Simulation summary

compound	symmetry	case	functional	maximum atomic displacement in the host lattice [Å]
BeV2O6	C2	neutral Be interstitial, 36-atom cell	HSE06	1.217
monoclinic HfTiMo$_2$N$_2$	Pm	neutral Hf self-interstitial, 24-atom simulation cell	r2SCAN	0.786
MnPdNi4	F-43m	neutral N interstitial, 24-atom cell	PBEsol	0.347
triclinic K$_2$Cd$_3$SnP$_4$	P1	neutral Ar interstitial defect, 30-atom simulation cell	r2SCAN	0.645